First-principles data

At the rev-vdW-DF2 level, the band of the Si-H stretch of SiH bonded to Ge and two Si (one mode per cell) at the reacting site after the step GeH4(g) → GeH3* + H* (at the two atoms of one dimer (bare Si and bare Ge)) on Si(001)-(2×1):H surface (termination intact outside the sites involved) (2.4 nm² cell) (remark: the product may have lower forms) shows a harmonic frequency of 2078 cm⁻¹.